DFT results

Formula  Functional  Remark  Result
bcc Li(110)/monoclinic CuAl(11-2)  r2SCAN+rVV10  -  interfacial work of separation 1.98 J/m²; shortest distance across the interface 2.51 Å; ΔΦ (Li relative to CuAl) -1.22 eV
tetragonal PbTiO3(100)/hexagonal WSe2(0001)  r2SCAN+rVV10  -  interfacial work of separation 0.504 J/m²; shortest distance across the interface 2.95 Å; interfacial dipole energy 0.209 eV
Fm-3m Th(111) on 4H SiC(0001)A  r2SCAN+rVV10  this method failed a lab check: work of separation  interfacial work of separation 4.47 J/m²
rhombohedral Ge4As2Te7(0001)/tetragonal BaWO4(112)  r2SCAN+rVV10  -  interfacial work of separation 0.385 J/m²; shortest distance across the interface 2.99 Å; interfacial dipole energy -0.380 eV
hexagonal InGaO3(0001)/orthorhombic LaFeO3(110)  r2SCAN+rVV10  -  interfacial work of separation 1.78 J/m²; shortest distance across the interface 1.82 Å; interfacial dipole energy 0.715 eV
Cmcm Ta3N5(110) on Cmc21 Bi2GeO5(100)  r2SCAN+rVV10  -  interfacial work of separation 1.78 J/m²; shortest distance across the interface 2.03 Å; interfacial dipole energy -0.372 eV
tetragonal Sn(100)/fcc Cu(111)  r2SCAN+rVV10  -  interfacial work of separation 2.15 J/m²; shortest distance across the interface 2.56 Å; ΔΦ (Sn relative to Cu) -0.703 eV
P63/mmc MoS2(0001) on R-3c Al2O3(0001), fit 2  r2SCAN+rVV10  -  interfacial work of separation 0.472 J/m²; shortest distance across the interface 2.68 Å; interfacial dipole energy -0.386 eV
Pc Ag2ZnSiO4(010) on Fdd2 PtF4(110)  r2SCAN+rVV10  -  interfacial work of separation 1.47 J/m²; shortest distance across the interface 2.06 Å; interfacial dipole energy -1.67 eV
tetragonal MoO2(100)/orthorhombic Sr3Sn2O7(100)  r2SCAN+rVV10  this method failed a lab check: work of separation  interfacial work of separation 0.438 J/m²
fcc Au(111)/cubic CaSe(100), fit 2  r2SCAN+rVV10  this method failed a lab check: work of separation  interfacial work of separation 0.883 J/m²
P4/nmm SrTiN2(001) on R-3 La4Ti3O12(10-14)  r2SCAN+rVV10  -  interfacial work of separation 1.22 J/m²; shortest distance across the interface 2.03 Å; interfacial dipole energy -1.31 eV
bcc Ta(110)/trigonal Te(10-10)  r2SCAN+rVV10  this method failed a lab check: work of separation  interfacial work of separation 3.10 J/m²
Fd-3m ZrW2(110) on R-3c NdAlO3(10-14)  r2SCAN+rVV10  this method failed a lab check: work of separation  interfacial work of separation 2.39 J/m²
Fm-3m ScSe(100) on P63cm YInO3(10-10)  r2SCAN+rVV10  this method failed a lab check: work of separation  interfacial work of separation 1.99 J/m²
Fm-3m Cu(111) on R-3 ZnTiO3(0001)  r2SCAN+rVV10  this method failed a lab check: work of separation  interfacial work of separation 1.09 J/m²
cubic GaP(111)B/cubic CeO2(111), fit 2  r2SCAN+rVV10  -  interfacial work of separation 0.987 J/m²; shortest distance across the interface 1.80 Å; interfacial dipole energy 0.373 eV
cubic ScAl3(111)/orthorhombic TiGe2(010)  r2SCAN+rVV10  -  interfacial work of separation 2.23 J/m²; shortest distance across the interface 2.48 Å; ΔΦ (ScAl3 relative to TiGe2) -0.306 eV
I-4 ZnIn2Se4(100) on Pm-3m SrZrO3(100)  r2SCAN+rVV10  -  interfacial work of separation 0.353 J/m²; shortest distance across the interface 2.81 Å; interfacial dipole energy 0.913 eV
Im-3m K(110) on Fm-3m K2S(111)  r2SCAN+rVV10  this method failed a lab check: work of separation  interfacial work of separation 0.165 J/m²
body-centered tetragonal In(110)/bcc W(110), fit 2  r2SCAN+rVV10  -  interfacial work of separation 2.70 J/m²; shortest distance across the interface 2.82 Å; ΔΦ (In relative to W) -0.914 eV
cubic KCl(110)/tetragonal CdAs2(110)  r2SCAN+rVV10  -  interfacial work of separation 0.464 J/m²; shortest distance across the interface 2.48 Å; interfacial dipole energy -0.999 eV
rhombohedral Y2C(0001)/β-PbF2(111)  r2SCAN+rVV10  this method failed a lab check: work of separation  interfacial work of separation 2.98 J/m²
Fdd2 PdF4(110) on P63/mmc MoSe2(0001)  r2SCAN+rVV10  -  interfacial work of separation 0.531 J/m²; shortest distance across the interface 2.69 Å; interfacial dipole energy 3.42 eV